Computed values

Task: estimate the r²SCAN result for an O atom (bonded to 1 In, 1 Ga and 2 Zn; 2.98 Å from the defect) at an O vacancy (charge +2; the missing O was bonded to 1 In, 1 Ga and 2 Zn; nearest metals Zn at 2.1 Å, Zn at 2.2 Å, Ga at 2.2 Å, In at 2.3 Å and Ga at 2.9 Å) in amorphous InGaZnO<sub>4</sub> generated with a cooling rate of 3 K/ps (remark: such values missed their lab check; a learned potential made the glass).
Answer: ¹⁷O NMR quadrupolar coupling parameter C_Q -1.57 MHz and quadrupolar asymmetry 0.58

Task: estimate the r²SCAN result for an O atom (bonded to 2 In, 1 Ga and 1 Zn; 3.95 Å from the defect) at an O vacancy holding one H (charge -1; as H on metal; the missing O was bonded to 1 In, 1 Ga and 2 Zn; nearest metals In at 1.8 Å, Zn at 2.0 Å, Zn at 2.3 Å, Ga at 2.7 Å and Ga at 3.5 Å) in a-In–Ga–Zn–O with cation ratio In:Ga:Zn = 2:1:1 (remark: such values missed their lab check; a learned potential made the glass; it may ionize in a larger cell; metals trap two of the electrons, and in HSE06 such forms are almost never as stable as charge +1; the sign means little, as η is near 1).
Answer: ¹⁷O NMR quadrupolar coupling parameter C_Q 0.62 MHz and quadrupolar asymmetry 0.95

Task: estimate the LAK on r²SCAN geometries result for an O atom (bonded to 2 In and 2 Ga at 1.98 to 2.22 Å) in amorphous In-Ga oxide (In:Ga = 1:2) (defect-free, quenched sample 2) (remark: such values missed their lab check; a learned potential made the glass).
Answer: ¹⁷O NMR quadrupolar coupling parameter C_Q -1.83 MHz

Task: estimate the HSE06 on r²SCAN geometries result for an O atom (bonded to 2 In and 2 Zn; 3.04 Å from the defect) at an O vacancy (charge 0; the missing O was bonded to 3 In and 1 Zn; nearest metals Zn at 1.5 Å, In at 2.0 Å, In at 2.4 Å, In at 2.7 Å and In at 3.4 Å) in amorphous In-Ga-Zn oxide (In:Ga:Zn = 3:1:2) (remark: such values missed their lab check; a learned potential made the glass; includes a lasting rearrangement of the glass).
Answer: ¹⁷O NMR quadrupolar coupling parameter C_Q 3.10 MHz

Task: estimate the HSE06 on r²SCAN geometries result for an O atom (bonded to 2 In and 2 Zn; 3.63 Å from the defect) at interstitial H (charge -1; as a hydroxyl; nearest metals Ga at 2.5 Å, Zn at 2.8 Å, In at 2.9 Å, Ga at 3.0 Å and Zn at 3.3 Å) in amorphous In-Ga-Zn oxide (In:Ga:Zn = 1:1:2) (remark: such values missed their lab check; a learned potential made the glass; metals trap two of the electrons, and in HSE06 such forms are almost never as stable as charge +1; includes a lasting rearrangement of the glass).
Answer: ¹⁷O NMR quadrupolar coupling parameter C_Q 3.33 MHz

Task: estimate the r²SCAN result for an O atom (neighbours Ga at 1.84 Å (which has 3 O), Ga at 1.87 Å (4 O), Zn at 1.97 Å (5 O); 2.88 Å from the defect) at an O vacancy holding two H (charge 0; as two H on metals; the missing O was bonded to 1 In, 1 Ga and 1 Zn; nearest metals Ga at 2.2 Å, Zn at 2.2 Å, In at 2.3 Å, Zn at 3.3 Å and Zn at 3.5 Å) in a-In–Ga–Zn–O with cation ratio In:Ga:Zn = 1:3:6 (remark: such values missed their lab check; a learned potential made the glass).
Answer: ¹⁷O NMR quadrupolar coupling parameter C_Q 4.43 MHz and quadrupolar asymmetry 0.57

Q: What does r²SCAN give for an O atom (bonded to 1 In and 2 Ga; 2.88 Å from the defect) at interstitial H (charge -1; as H on metal; nearest metals Zn at 1.9 Å, In at 1.9 Å, Ga at 2.6 Å, In at 2.8 Å and Zn at 2.8 Å) in a-In–Ga–Zn–O with cation ratio In:Ga:Zn = 1:3:2 (remark: such values missed their lab check; a learned potential made the glass; usually not the lowest form at this charge; includes a lasting rearrangement of the glass)?
A: The ¹⁷O NMR quadrupolar coupling parameter C_Q is 4.45 MHz and the quadrupolar asymmetry is 0.36.

Q: What does r²SCAN give for an O atom (bonded to 1 Ga and 2 Zn at 1.88 to 2.03 Å) in a-In–Ga–Zn–O with cation ratio In:Ga:Zn = 2:2:1 (quenched structure 1, no defects) (remark: such values missed their lab check; a learned potential made the glass)?
A: The ¹⁷O NMR quadrupolar coupling parameter C_Q is -3.24 MHz and the quadrupolar asymmetry is 0.61.

Task: estimate the HSE06 on r²SCAN geometries result for an O atom (bonded to 3 In and 1 Ga at 1.87 to 2.51 Å) in a-In–Ga–Zn–O with cation ratio In:Ga:Zn = 3:1:1 (quenched structure 2, no defects) (remark: such values missed their lab check; a learned potential made the glass).
Answer: ¹⁷O NMR quadrupolar coupling parameter C_Q 3.40 MHz

Q: What does r²SCAN give for an O atom (bonded to 1 Ga and 2 Zn; to 2 Ga and 2 Zn without the defect; 2.59 Å from the defect) at an O vacancy holding one H (charge -1; as H on metal; the missing O was bonded to 2 Ga and 2 Zn; nearest metals Ga at 1.4 Å, Ga at 1.7 Å, Ga at 2.1 Å, Ga at 3.0 Å and Ga at 3.6 Å) in amorphous Ga-Zn mixed oxide with a molar Ga-to-Zn ratio of 5:1 (remark: such values missed their lab check; a learned potential made the glass; metals trap two of the electrons, and in HSE06 such forms are almost never as stable as charge +1)?
A: The ¹⁷O NMR quadrupolar coupling parameter C_Q is 5.09 MHz and the quadrupolar asymmetry is 0.72.

Task: estimate the LAK on r²SCAN geometries result for an O atom (bonded to 3 In and 1 Ga; 3.32 Å from the defect) at an O vacancy (charge +2; the missing O was bonded to 2 In and 1 Ga; nearest metals In at 2.0 Å, In at 2.2 Å, Ga at 2.3 Å, In at 3.6 Å and Zn at 3.8 Å) in a-In–Ga–Zn–O with cation ratio In:Ga:Zn = 10:1:1 (remark: such values missed their lab check; a learned potential made the glass; includes a lasting rearrangement of the glass).
Answer: ¹⁷O NMR quadrupolar coupling parameter C_Q 1.23 MHz

Task: estimate the LAK on r²SCAN geometries result for an O atom (bonded to 3 Ga; 2.73 Å from the defect) at an O vacancy holding one H (charge -1; as H on metal; the missing O was bonded to 1 In and 2 Ga; nearest metals Ga at 1.9 Å, Ga at 2.0 Å, In at 2.2 Å, In at 3.1 Å and Ga at 3.2 Å) in amorphous In-Ga mixed oxide with a molar In-to-Ga ratio of 1:1 (remark: such values missed their lab check; a learned potential made the glass; it may ionize in a larger cell; metals trap two of the electrons, and in HSE06 such forms are almost never as stable as charge +1).
Answer: ¹⁷O NMR quadrupolar coupling parameter C_Q 3.94 MHz

Task: estimate the r²SCAN result for an O atom (bonded to 3 In and 1 Zn; 3.63 Å from the defect) at interstitial H (charge +1; as a hydroxyl; nearest metals Zn at 2.3 Å, In at 2.6 Å, In at 2.7 Å, In at 2.8 Å and In at 2.8 Å) in amorphous In-Zn mixed oxide with a molar In-to-Zn ratio of 2:1 (remark: such values missed their lab check; a learned potential made the glass).
Answer: ¹⁷O NMR quadrupolar coupling parameter C_Q 3.82 MHz and quadrupolar asymmetry 0.55

Q: What does r²SCAN give for an O atom (bonded to 3 Ga; 3.08 Å from the defect) at an O vacancy holding one H (charge +1; as H on metal; the missing O was bonded to 3 Ga; nearest metals Ga at 1.8 Å, Ga at 2.0 Å, Ga at 2.3 Å, Ga at 3.3 Å and Zn at 3.4 Å) in amorphous Ga-Zn oxide (Ga:Zn = 2:1) (remark: such values missed their lab check; a learned potential made the glass; the sign means little, as η is near 1)?
A: The ¹⁷O NMR quadrupolar coupling parameter C_Q is 4.75 MHz and the quadrupolar asymmetry is 0.93.

Task: estimate the r²SCAN with semicore states result for an O atom (bonded to 2 In and 2 Zn at 1.92 to 2.31 Å) in amorphous In-Ga-Zn oxide (In:Ga:Zn = 5:1:3) (defect-free, quenched sample 3) (remark: such values missed their lab check; a learned potential made the glass; the sign means little, as η is near 1).
Answer: ¹⁷O NMR quadrupolar coupling parameter C_Q 2.99 MHz

Q: What does r²SCAN with semicore states give for an O atom (bonded to 1 In, 1 Ga and 2 Zn at 1.84 to 2.31 Å) in a-In–Ga–Zn–O with cation ratio In:Ga:Zn = 4:1:1 (quenched structure 1, no defects) (remark: such values missed their lab check; a learned potential made the glass)?
A: The ¹⁷O NMR quadrupolar coupling parameter C_Q is 3.65 MHz.